Calculated properties

1. the second transition state in the aqueous cleavage of the Si-Si bond of SiH2-Si on an edge of a ten-atom cage cut from silicon and capped with H, as on a (100) face (a cluster model of silicon) by F⁻ with NH4⁺, 3 further explicit waters, etchant at 1 mol/L, its parts already together, associative path; at this point: Si-Si breaks: B3LYP-D4/C-PCM distance between the central Si and the leaving Si 4.473 Å, imaginary frequency magnitude 70 cm^-1
2. first transition state in the aqueous cleavage of the Si-Si bond of SiH(SiH3)(OH)-SiH3 (a cluster model of silicon) by OH⁻ with N(CH3)4⁺, 3 further explicit waters, etchant at 1 mol/L, its parts already together, associative path; at this point: Si-O forms and H transfer: B3LYP-D4/C-PCM distance between the central Si and the leaving Si 2.349 Å, imaginary frequency magnitude 377 cm^-1, Si···O distance for the bond being formed 2.666 Å, entering group–reaction centre–leaving group angle 76 °